Calculated properties

SnPb4PoS4 (space group R3m) was studied in r2SCAN+rVV10, where its number of electrons in occupied 6p states per Po atom equals 4.3, its occupied Po 6p band centre relative to the VBM equals -2.21 eV, its number of electrons in occupied 3p states per S atom equals 4.7 and its occupied S 3p band centre relative to the VBM equals -2.98 eV.

SrCa3Mg4Si8O24 (space group P2) was studied in r2SCAN, where its enthalpy of formation equals -3.19 eV per atom.

Within r2SCAN, Ga2Mo2Y (space group I4/mmm) is found to have a volume per atom of 18.1 Å³/atom.

Within r2SCAN shifted to the HSE06 gap, Na2HAsO4 (space group P2_1) is found to have a static index of refraction (electronic only) of 1.58, an ε_inf of 2.49, a RI at 589 nm of 1.59, a double refraction at long wavelengths of 0.073, a birefringence Δn at 589 nm of 0.075 and an Abbe number V_d of 54.

Au3Cu4Ge (space group P4/mmm) was studied in r2SCAN, where its electric field gradient V_zz at Ge equals -2.16 ×10²¹ V/m², its EFG asymmetry (Ge) equals 0.00, its Ge NQCC (absolute value) equals 10.2 MHz and its highest pure quadrupole resonance frequency of germanium equals 1.71 MHz.

ScYO2Se (space group P2_1/m) was studied in r2SCAN, where its number of electrons in occupied 4p states per Se atom equals 4.9 and its occupied Se 4p band centre relative to the VBM equals -1.54 eV.

Cs2PdBr2F2 (space group Pmm2) was studied in r2SCAN+rVV10, where its energy above the hull (EAH) equals 22 meV atom⁻¹, its cohesion energy equals 3.41 eV per atom and its crystallographic density D_x equals 4.48 g/cm3.

C11H18O3 (space group P21) was studied in r2SCAN+rVV10, where its energy offset between the first and second valence bands equals 0.00 eV.